Formula	Symmetry	Case	Theory	Result
Al$_4$GaInSb$_6$	P3m1	ε$_{biax}$ = +0.8% in the (0001) plane	PBE	energy relative to the unstrained cell 1.201 meV/atom; mean in-plane stress, positive in tension 0.791 GPa
intermetallic TaW$_3$Ag	#8	at 7.5 GPa	PBEsol	density of states within about 0.2 eV of the Fermi level 0.613 states/eV per atom